Simulation summary

| Compound | Space group | Functional | Remark | Result | experimental value |
|---|---|---|---|---|---|
| CdMg2Se2Te | Cmc21, no. 36 | HSE06 | - | computed band gap 2.76 eV | - |
| Ag2GeS2Te | Cc, no. 9 | r2SCAN+rVV10 | - | bulk modulus 51 GPa | - |
| zinc telluride | P4/nmm, no. 129 | r2SCAN+D4 | - | bulk modulus 20 GPa | ZnTe (zincblende, F-43m): bulk modulus = 51 GPa |
| rhombohedral AlBiO3 | - | r2SCAN+rVV10 | with spin-orbit coupling | energy above competing phases 38 meV/atom | - |